Simulation summary

According to r2SCAN+rVV10, a 5-atom Al cluster on CH₃-terminated Si(111), with one CH₃ per top-layer Si atom (no reaction with the surface) (remark: this method missed its lab check; may include a change of the surface itself) has an energy of the heaped or upright form less the flat-lying form of 0.03 eV. According to r2SCAN+rVV10, a 4-atom Ag cluster on TiN(111), with a full layer of F in the places of the next N (unreacted with the surface) (remark: this method missed its lab check; a larger cell may hold a lower, longer shape; an idealized termination; the flat form isn't level) has an energy of the heaped or upright form less the flat-lying form of 0.00 eV. According to r2SCAN+rVV10, a 2-atom Sn cluster on α-cristobalite SiO2(101) with 4.9 F per nm² (unreacted with the surface) (remark: this method missed its lab check; the flat form isn't level) has an energy of the heaped or upright form less the flat-lying form of 0.01 eV.